Calculations on one zirconium atom on an unsupported 1H-phase MoTe2 monolayer with one tellurium vacancy on the upper side with HSE06+rVV10 on r²SCAN+rVV10 geometries (remark: the same calculation in r2SCAN+rVV10 missed its lab check) yield a depth of the deepest binding site below the free-atom energy (positive if bound) of 7.43 eV, a penetration transition-state energy vs. free atom of -3.30 eV, a ΔE at the most stable site, relative to an adatom on the defect-free sheet of -4.84 eV and a saddle-point energy for permeation through the sheet, relative to an adatom on the pristine sheet of -0.72 eV.